cubic diamond (C), Mg_C–B_C complex, charge +1, spin 1, about C3v symmetry, nucleus: C with 4 C at 1.53 to 1.55 Å, 2.34 Å from the atom with the most spin, mean of 3 alike | HSE06 | principal ¹³C hyperfine coupling constant of smallest magnitude: 9.12 MHz | ¹³C hyperfine tensor eigenvalue with the second-largest absolute value: 9.27 MHz | largest-magnitude principal value of the ¹³C hyperfine tensor: 16.5 MHz | core-polarization contribution to the ¹³C isotropic hyperfine coupling constant: -2.34 MHz
4H-SiC [No. 186], point defect Hg_Si, 4H polytype, charge 0, spin 1, on the hexagonal site of Si, about Cs symmetry, nucleus: C with 3 Si at 1.84 to 1.85 Å and 1 Hg at 2.21 Å, with the most spin | HSE06 | principal ¹³C hyperfine coupling constant of smallest magnitude: -1.03 MHz | ¹³C hyperfine tensor eigenvalue with the second-largest absolute value: -3.16 MHz | largest-magnitude principal value of the ¹³C hyperfine tensor: 55.9 MHz | core-polarization contribution to the ¹³C isotropic hyperfine coupling constant: -23.5 MHz